Computed values

Within HSE, In2AuZr (space group P4/mmm, No. 123) is found to have a Debye temperature (elastic) of 262.7 K.

Within SevenNet-0 (machine-learned potential), BaSr3O4 (space group Pm-3m) (+2% biaxial strain in the (001) plane, other dimensions held) is found to have an energy difference ΔE with respect to the unstrained lattice of 8.018 meV atom⁻¹ and an average in-plane stress (σxx + σyy)/2 (tensile > 0) of 3.197 GPa.

Within r²SCAN, Zn2CdS2Se (space group Cmc21, No. 36) is found to have a ΔEf of -0.9 eV per atom.

Within r²SCAN, t-zirconium(IV) oxide is found to have a lowest zone-centre optic mode frequency (negative when imaginary) of 103.4 cm⁻¹, a directionally averaged lattice thermal conductivity κL at room temperature of 5.395 W/(m K), a basal-plane (⊥ c) lattice thermal conductivity at room temperature of 6.007 W/(m K), a lattice thermal conductivity κL along c at room temperature of 4.170 W/(m K) and an average lattice thermal conductivity of the isotopically pure crystal at room temperature of 5.413 W/(m K). As measured, it has a thermal conductivity of 2.3 W/(m K) (TZP ceramic) and a thermal conductivity of 2.5 W/(m K) (tetragonal, ceramic, 293 K, Y2O3-stabilised (Y-TZP)).

Within r²SCAN, TeSeO6 (space group R-3) (+2.4% uniaxial strain along [0001]) is found to have an a of 4.744 Å, a lattice constant c of 12.94 Å, a density of 5.977 g/cm3, a mean NN distance of 1.819 Å, a shortest O–neighbor distance in the first coordination shell of 1.802 Å and a maximum first-shell O–neighbour separation r_max of 1.938 Å.

La3Ca3AsP2S3 (space group Cm, No. 8) was studied in r²SCAN, where its harmonic average of the effective mass of holes over crystal directions equals 0.730 m_e, its highest Gamma-point phonon wavenumber of the calculated cell equals 265.8 cm⁻¹ and its E_mix (ref. CaLaAsS and CaLaPS, both R3m) equals 0.923 meV atom⁻¹.

ZnRh2Mo (space group P4/mmm, No. 123) was studied in HISS, where its Debye temperature (elastic) equals 464.2 K.

SrMgSb (space group I4/mmm) was studied in TM, where its average volume per atom equals 29 Å3/atom.

Within vdW-DF2, SrZrN2 (space group R-3m) (+3.6% biaxial strain in the (0001) plane) is found to have an energy difference ΔE with respect to the unstrained lattice of 38.72 meV atom⁻¹ and an average in-plane stress (σxx + σyy)/2 (tensile > 0) of 10.40 GPa.

Within HSE06+BSE, Na4HF3 (space group Pm-3m, No. 221) is found to have a binding energy of the first direct exciton of 1.623 eV, an energy of the lowest optically active exciton of 5.307 eV and a n_BSE(589 nm) of 1.549.

SnGeSi6 (space group P-42m, No. 111) (-2.4% biaxial strain in the (001) plane) was studied in HSE, where its calculated smallest valence-to-conduction band gap at the same k-point equals 0.430 eV.

Within MACE-MPA-0 (machine-learned potential), ZnCd2MgO4 (space group R3m, No. 160) (remark: without LO-TO splitting) is found to have a top zone-centre optical mode of 557 cm⁻¹.

AlIn5N6 (space group P3m1, No. 156) was studied in DFT-LDA, where its average volume per atom equals 14 Å3/atom.

Within GGA-PBEsol, In4RuFe3Sc4 (space group Imm2, No. 44) is found to have an average distance from Fe to its 14 nearest neighbors of 2.982 Å.

Within PET-MAD-S 1.6 (machine-learned potential), Y2AgAl7 (space group P-4m2) is found to have an average volume per atom of 20 Å3/atom.

Within GGA-PBEsol, cubic perovskite CsCaCl3 (space group Pm-3m) is found to have a lowest zone-centre optic mode frequency (negative when imaginary) of 43.29 cm⁻¹.